Simulation summary

Task: estimate the r2SCAN result for Pd3Ag (space group Cmmm).
Answer: orbital-resolved DOS at EF for Pd 4d (eV⁻¹ per Pd atom) 1.18 and orbital-resolved DOS at EF for Ag 4d (eV⁻¹ per Ag atom) 0.064